1. Heusler MnPd2Sb, under uniaxial strain of +1.6% in the [001] direction, other dimensions fixed: PBEsol average distance from each atom to its closest neighbor 2.772 Å, shortest center-to-vertex distance in the Mn coordination polyhedron 2.772 Å, d_max from Mn to its first coordination shell 2.772 Å
2. TaNbS2Se2, sheet, +1.6% biaxial strain in its plane: LDA average distance from each atom to its closest neighbor 2.495 Å, out-of-plane distance between the outermost atoms 3.354 Å, shortest center-to-vertex distance in the Se coordination polyhedron 2.579 Å, d_max from Se to its first coordination shell 2.586 Å
3. ordered Hf0.25Zr0.75O2 (Amm2), under uniaxial strain of +2.25% in the [010] direction, other dimensions fixed: PBE average distance from each atom to its closest neighbor 2.082 Å, shortest center-to-vertex distance in the Hf coordination polyhedron 2.070 Å, d_max from Hf to its first coordination shell 2.093 Å
4. Ge2Pt3Zn3 (Pm), (001) in-plane biaxial strain of -2.4%, no out-of-plane cell relaxation: PBEsol average distance from each atom to its closest neighbor 2.508 Å, shortest center-to-vertex distance in the Ge coordination polyhedron 2.484 Å, d_max from Ge to its first coordination shell 2.647 Å
5. 211 MAX phase AlCNb2, (11-20) in-plane biaxial strain of +2%, no out-of-plane cell relaxation: PBEsol average distance from each atom to its closest neighbor 2.363 Å, shortest center-to-vertex distance in the Nb coordination polyhedron 2.178 Å, d_max from Nb to its first coordination shell 2.194 Å
6. ZnSiCS (P3m1), on the lattice of CdSiCS: PBEsol average distance from each atom to its closest neighbor 2.128 Å, mean first-shell distance at the Zn site 2.185 Å
7. Al3As2InP2 (Pmm2), (010) in-plane biaxial strain of +3%, no out-of-plane cell relaxation: PBEsol average distance from each atom to its closest neighbor 2.473 Å, shortest center-to-vertex distance in the Al coordination polyhedron 2.437 Å, d_max from Al to its first coordination shell 2.515 Å
8. zinc-blende cadmium monoxide, (001) in-plane biaxial strain of +1.5%, no out-of-plane cell relaxation: PBEsol average distance from each atom to its closest neighbor 2.219 Å, shortest center-to-vertex distance in the O coordination polyhedron 2.219 Å, d_max from O to its first coordination shell 2.219 Å
9. YAl3O6 (R3), -3.6% uniaxial strain along [0001], other dimensions held: LDA average distance from each atom to its closest neighbor 1.872 Å, shortest center-to-vertex distance in the Y coordination polyhedron 2.115 Å, d_max from Y to its first coordination shell 2.115 Å
10. rhombohedral antimony(III) iodide, (0001) in-plane biaxial strain of +1%, no out-of-plane cell relaxation: PBE+D3(BJ) average distance from each atom to its closest neighbor 3.020 Å, shortest center-to-vertex distance in the I coordination polyhedron 3.020 Å, d_max from I to its first coordination shell 3.061 Å
11. LiAuIn2Se4 (I-4), on the lattice of LiAgIn2Se4: PBEsol average distance from each atom to its closest neighbor 2.558 Å, mean bond length between the Au site and its 4 nearest neighbours 2.586 Å
12. SbVTe4, sheet, +3% uniaxial strain in its plane, at right angles to a shortest lattice vector, other dimensions held: PBE average distance from each atom to its closest neighbor 2.778 Å, out-of-plane distance between the outermost atoms 3.377 Å, shortest center-to-vertex distance in the Te coordination polyhedron 2.718 Å, d_max from Te to its first coordination shell 3.041 Å